Computed values

We ran DFT (r2SCAN) on Hf3Ge (space group P42/n) (at 600 K) and found that its wavenumber below which modes carry 50% of the heat in a polycrystal with 100 nm grains is 43 1/cm and its wavenumber below which modes carry 90% of the heat in a polycrystal with 100 nm grains is 104 1/cm.
When CaMoSbO$_6$ (space group C2/c) (for T = 600 K) is calculated with r2SCAN+U, the wavenumber below which modes carry 50% of the heat in a polycrystal with 100 nm grains is 71 1/cm and the wavenumber below which modes carry 90% of the heat in a polycrystal with 100 nm grains is 281 1/cm.
We ran DFT (r2SCAN) on Mn2TiS4 (space group Cm) (at 300 K) and found that its wavenumber below which modes carry 50% of the heat in a polycrystal with 100 nm grains is 63 1/cm and its wavenumber below which modes carry 90% of the heat in a polycrystal with 100 nm grains is 157 1/cm.
We ran DFT (r2SCAN) on AgCd$_2$GaO$_4$ (space group I$\bar{4}$2m) (for T = 300 K) and found that its wavenumber below which modes carry 50% of the heat in a polycrystal with 100 nm grains is 70 1/cm and its wavenumber below which modes carry 90% of the heat in a polycrystal with 100 nm grains is 264 1/cm.
When Cu$_2$CrS$_4$ (space group P$\bar{4}$2m) (for T = 300 K) is calculated with r2SCAN+rVV10, the wavenumber below which modes carry 50% of the heat in a polycrystal with 100 nm grains is 66 1/cm and the wavenumber below which modes carry 90% of the heat in a polycrystal with 100 nm grains is 155 1/cm.
We ran DFT (r2SCAN) on LaAsO$_3$ (space group P2$_1$/c) (for T = 300 K) and found that its wavenumber below which modes carry 50% of the heat in a polycrystal with 100 nm grains is 60 1/cm and its wavenumber below which modes carry 90% of the heat in a polycrystal with 100 nm grains is 199 1/cm.
We ran DFT (r2SCAN) on NaYSiS$_4$ (space group P2$_1$) (for T = 300 K) and found that its wavenumber below which modes carry 50% of the heat in a polycrystal with 100 nm grains is 42 1/cm and its wavenumber below which modes carry 90% of the heat in a polycrystal with 100 nm grains is 277 1/cm.
We ran DFT (r2SCAN) on ScSe2 (space group C2/m) (at 600 K) and found that its wavenumber below which modes carry 50% of the heat in a polycrystal with 100 nm grains is 63 1/cm and its wavenumber below which modes carry 90% of the heat in a polycrystal with 100 nm grains is 161 1/cm.
When Mg$_2$P$_2$Se$_6$ (space group C2/m) (for T = 300 K) is calculated with r2SCAN+rVV10, the wavenumber below which modes carry 50% of the heat in a polycrystal with 100 nm grains is 52 1/cm and the wavenumber below which modes carry 90% of the heat in a polycrystal with 100 nm grains is 101 1/cm.
We ran r2SCAN+rVV10 on Sr$_4$OBr$_6$ (space group P6$_3$mc) (for T = 600 K) and found that its wavenumber below which modes carry 50% of the heat in a polycrystal with 100 nm grains is 29 1/cm and its wavenumber below which modes carry 90% of the heat in a polycrystal with 100 nm grains is 109 1/cm.
We ran r2SCAN+rVV10 on CsHoZnSe3 (space group Cmcm) (at 300 K) and found that its wavenumber below which modes carry 50% of the heat in a polycrystal with 100 nm grains is 46 1/cm and its wavenumber below which modes carry 90% of the heat in a polycrystal with 100 nm grains is 134 1/cm.
We ran DFT (r2SCAN) on SrAu2P4 (space group Fddd) (at 300 K) and found that its wavenumber below which modes carry 50% of the heat in a polycrystal with 100 nm grains is 93 1/cm and its wavenumber below which modes carry 90% of the heat in a polycrystal with 100 nm grains is 228 1/cm.
When Gd6IrO12 (space group R-3) (at 300 K) is calculated with DFT (r2SCAN), the wavenumber below which modes carry 50% of the heat in a polycrystal with 100 nm grains is 61 1/cm and the wavenumber below which modes carry 90% of the heat in a polycrystal with 100 nm grains is 171 1/cm.
When ZnMn(CO$_3$)$_2$ (space group R$\bar{3}$) (for T = 600 K) is calculated with r2SCAN+U, the wavenumber below which modes carry 50% of the heat in a polycrystal with 100 nm grains is 100 1/cm and the wavenumber below which modes carry 90% of the heat in a polycrystal with 100 nm grains is 264 1/cm.
We ran DFT (r2SCAN) on Dy$_3$WO$_6$(BO$_3$) (space group P6$_3$) (for T = 600 K) and found that its wavenumber below which modes carry 50% of the heat in a polycrystal with 100 nm grains is 54 1/cm and its wavenumber below which modes carry 90% of the heat in a polycrystal with 100 nm grains is 313 1/cm.
We ran DFT (r2SCAN) on B1 NaH (for T = 300 K) and found that its wavenumber below which modes carry 50% of the heat in a polycrystal with 100 nm grains is 138 1/cm and its wavenumber below which modes carry 90% of the heat in a polycrystal with 100 nm grains is 188 1/cm.
We ran r2SCAN+U on CaZnNiF$_6$ (space group P4$_2$nm) (for T = 300 K) and found that its wavenumber below which modes carry 50% of the heat in a polycrystal with 100 nm grains is 80 1/cm and its wavenumber below which modes carry 90% of the heat in a polycrystal with 100 nm grains is 209 1/cm.
We ran DFT (r2SCAN) on alpha-Cu$_3$V$_2$O$_8$ (for T = 600 K) and found that its wavenumber below which modes carry 50% of the heat in a polycrystal with 100 nm grains is 96 1/cm and its wavenumber below which modes carry 90% of the heat in a polycrystal with 100 nm grains is 303 1/cm.
When La$_2$MnGaO$_6$ (space group P2$_1$/c) (for T = 300 K) is calculated with r2SCAN+U, the wavenumber below which modes carry 50% of the heat in a polycrystal with 100 nm grains is 67 1/cm and the wavenumber below which modes carry 90% of the heat in a polycrystal with 100 nm grains is 344 1/cm.
We ran DFT (r2SCAN) on MoN$_2$ (space group P6$_3$/mmc) (for T = 300 K) and found that its wavenumber below which modes carry 50% of the heat in a polycrystal with 100 nm grains is 205 1/cm and its wavenumber below which modes carry 90% of the heat in a polycrystal with 100 nm grains is 304 1/cm.
We ran DFT (r2SCAN) on Mo$_9$Se$_{11}$ (space group P6$_3$/m) (for T = 600 K) and found that its wavenumber below which modes carry 50% of the heat in a polycrystal with 100 nm grains is 29 1/cm and its wavenumber below which modes carry 90% of the heat in a polycrystal with 100 nm grains is 58 1/cm.
When (VO)2P2O7 (space group Pbcn) (at 600 K) is calculated with r2SCAN+U, the wavenumber below which modes carry 50% of the heat in a polycrystal with 100 nm grains is 81 1/cm and the wavenumber below which modes carry 90% of the heat in a polycrystal with 100 nm grains is 618 1/cm.
When SrSnTeO$_6$ (space group P312) (for T = 300 K) is calculated with DFT (r2SCAN), the wavenumber below which modes carry 50% of the heat in a polycrystal with 100 nm grains is 79 1/cm and the wavenumber below which modes carry 90% of the heat in a polycrystal with 100 nm grains is 209 1/cm.
When BaSeS$_2$ (space group P$\bar{4}$2$_1$m) (for T = 300 K) is calculated with r2SCAN+rVV10, the wavenumber below which modes carry 50% of the heat in a polycrystal with 100 nm grains is 52 1/cm and the wavenumber below which modes carry 90% of the heat in a polycrystal with 100 nm grains is 95 1/cm.
We ran DFT (r2SCAN) on GdVO4 (space group P4/nbm) (at 600 K) and found that its wavenumber below which modes carry 50% of the heat in a polycrystal with 100 nm grains is 91 1/cm and its wavenumber below which modes carry 90% of the heat in a polycrystal with 100 nm grains is 433 1/cm.
When SrIrCl$_6$ (space group C2/c) (for T = 300 K) is calculated with r2SCAN+rVV10, the wavenumber below which modes carry 50% of the heat in a polycrystal with 100 nm grains is 31 1/cm and the wavenumber below which modes carry 90% of the heat in a polycrystal with 100 nm grains is 65 1/cm.
When Mg$_3$ZnS$_4$ (space group P$\bar{4}$3m) (for T = 300 K) is calculated with DFT (r2SCAN), the wavenumber below which modes carry 50% of the heat in a polycrystal with 100 nm grains is 95 1/cm and the wavenumber below which modes carry 90% of the heat in a polycrystal with 100 nm grains is 189 1/cm.
When Rb$_2$TiTeO$_6$ (space group R3) (for T = 600 K) is calculated with DFT (r2SCAN), the wavenumber below which modes carry 50% of the heat in a polycrystal with 100 nm grains is 55 1/cm and the wavenumber below which modes carry 90% of the heat in a polycrystal with 100 nm grains is 194 1/cm.
We ran r2SCAN+U on BaMnO3 (space group P63cm) (at 600 K) and found that its wavenumber below which modes carry 50% of the heat in a polycrystal with 100 nm grains is 237 1/cm and its wavenumber below which modes carry 90% of the heat in a polycrystal with 100 nm grains is 444 1/cm.
When Ca2TiO4 (space group Fddd) (at 300 K) is calculated with DFT (r2SCAN), the wavenumber below which modes carry 50% of the heat in a polycrystal with 100 nm grains is 93 1/cm and the wavenumber below which modes carry 90% of the heat in a polycrystal with 100 nm grains is 252 1/cm.
We ran DFT (r2SCAN) on Mg5CdO6 (space group C2/m) (at 600 K) and found that its wavenumber below which modes carry 50% of the heat in a polycrystal with 100 nm grains is 115 1/cm and its wavenumber below which modes carry 90% of the heat in a polycrystal with 100 nm grains is 377 1/cm.
When GaGeS (space group R$\bar{3}$m) (for T = 300 K) is calculated with r2SCAN+rVV10, the wavenumber below which modes carry 50% of the heat in a polycrystal with 100 nm grains is 81 1/cm and the wavenumber below which modes carry 90% of the heat in a polycrystal with 100 nm grains is 137 1/cm.